Task: estimate the r2SCAN+rVV10 result for a free-standing (-111) film of 6 cation layers cut from monoclinic (P21/c) ZrO2 (2×1 cell, bare, doped with 2 La for Zr and 1 O vacancy per 89 Å² cell, dopants in the outermost cation layer) (remark: not checked against measurements).
Answer: La solution energy with hexagonal La2O3 as reactant and monoclinic ZrO2 as product -0.668 eV per La and change in vacuum-level offset upon doping (face nearer the dopants minus far face) -0.75 eV